Calculated properties

The (110) surface of Ti3Fe2Ga (space group P4/mmm) (8.2 Å film) was studied in r²SCAN, where its DOS near EF (about ±0.2 eV) equals 0.593 states/eV per atom. The (010) face of Ir2NiCu2Al5 (space group Amm2, No. 38) (8.3 Å thick) was studied in PBEsol, where its DOS near EF (about ±0.2 eV) equals 0.340 states/eV per atom. The (11-20) face of Nb2CSb (space group R-3m, No. 166) (8.2 Å thick) was studied in MS-PBEl, where its DOS near EF (about ±0.2 eV) equals 0.743 states/eV per atom. MgPdGa (space group P-62m, No. 189) was studied in LDA, where its DOS near EF (about ±0.2 eV) equals 0.360 states/eV per atom. Within r²SCAN+D3(BJ), Zr2ZnIn (space group P4/mmm, No. 123) is found to have a DOS near EF (about ±0.2 eV) of 0.850 states/eV per atom and an avg. Fermi velocity vF of 2.859 10⁵ m/s. The (10-10) face of V4Au2CN (space group P-3m1, No. 164) (10.1 Å thick) was studied in HSE06, where its DOS near EF (about ±0.2 eV) equals 0.509 states/eV per atom. The (001) face of K2IrBr6 (space group C2/m, No. 12) (5.9 Å thick) was studied in r²SCAN, where its DOS near EF (about ±0.2 eV) equals 0.469 states/eV per atom, its spin polarization around the Fermi energy equals -86.14 % and its largest local spin magnetic moment μ_spin equals 0.598 μB. The (11-20) surface of Ca4PdAu2Ag (space group R-3m) (7.6 Å film) was studied in HSE06 (remark: doubtful), where its DOS near EF (about ±0.2 eV) equals 0.381 states/eV per atom. Within HSE06, the (110) face of MnRh2Ga (space group Fm-3m, No. 225) (6.3 Å thick) is found to have a DOS near EF (about ±0.2 eV) of 0.317 states/eV per atom and a largest local spin magnetic moment μ_spin of 4.406 μB. MoIr2Co (space group I4/mmm) was studied in HSE06, where its DOS near EF (about ±0.2 eV) equals 0.357 states/eV per atom, its spin polarization around the Fermi energy equals -4.95 % and its largest local spin magnetic moment μ_spin equals 2.208 μB. Within vdW-DF, LaVNiP2 (space group I-4m2, No. 119) is found to have a DOS near EF (about ±0.2 eV) of 0.593 states/eV per atom, a spin polarization around the Fermi energy of 16.01 % and a largest local spin magnetic moment μ_spin of 1.284 μB. A (100) film of Ir8Rh (about 8 Å thick ({110} on the underlying cubic axes)) was studied in LDA+SOC, where its DOS near EF (about ±0.2 eV) equals 1.145 states/eV per atom. Within PBEsol, YNi2CuGa4 (space group R-3m, No. 166) is found to have a DOS near EF (about ±0.2 eV) of 0.426 states/eV per atom. The (10-10) face of YTaN2 (space group R-3m, No. 166) (3.7 Å thick) was studied in PBEsol (remark: doubtful), where its DOS near EF (about ±0.2 eV) equals 0.342 states/eV per atom. Within r²SCAN, the (010) face of WP2 (space group C2/m, No. 12) (6.3 Å thick) is found to have a DOS near EF (about ±0.2 eV) of 0.518 states/eV per atom. Within GAM, a (110) thin film of Co2AlSi (~8 Å thick, indexed on the ordered crystal's axes, outermost Al replaced by In) is found to have a DOS near EF (about ±0.2 eV) of 0.685 states/eV per atom and a largest local spin magnetic moment μ_spin of 0.651 μB.